DFT results

Compound & Symmetry & System & Method & Remark & Substitution energy [eV] \\
\hline
YRuPdSi2 & I-4m2 & point defect Zn_{Si}, 1 in 10 & r²SCAN+SOC & doubtful: it includes the strain energy of another functional's geometry & 1.22 \\
Pb3O4 (red lead) & Pbam & point defect Ge_{Pb} (site 2 of 2), 1 in 12 & HSE06 & doubtful: it includes the strain energy of another functional's geometry & 0.03 \\
PbO (lead(II) oxide) & P6_3mc & point defect Bi_{Pb} (site 2 of 2), 1 in 16 & TM & doubtful: it includes the strain energy of another functional's geometry & 0.77 \\
MoN & P63/mmc & La substituting for Mo (site 1 of 2), 1 in 16 & LDA & doubtful: it includes the strain energy of another functional's geometry & 1.42 \\
K2AuSb & Cmcm & Mg substituting for Au, 1 in 8 & mBEEF & doubtful: it includes the strain energy of another functional's geometry & 1.17 \\
BaTiO3 (barium titanate) & C222_1 & point defect Li_{Ti} (site 1 of 2), 1 in 6 & r²SCAN & - & 10.05 \\
SrMo6Se8 & R-3 & point defect Ti_{Mo}, 1 in 12 & PBEsol & - & -0.93 \\
cubic BaSnO3 & Pm-3m & Zn substituting for Sn, 1 in 8 & PBEsol & doubtful & 4.43 \\
GeSi2O6 & C2/c & V substituting for Ge, 1 in 4 & PBEsol & - & -1.36 \\
CrWN2 & Cm & point defect Mn_{Cr}, 1 in 8 & r²SCAN & doubtful: it includes the strain energy of another functional's geometry & -0.12 \\
RbBaBr3 & Pmmn & point defect Ca_{Rb}, 1 in 6 & PET-OMat-S (machine-learned potential) & - & 0.28 \\
GaAl3As4 & R3m & Sn substituting for Al (site 4 of 6), 1 in 18 & HSE06 & doubtful: it includes the strain energy of another functional's geometry & 2.18 \\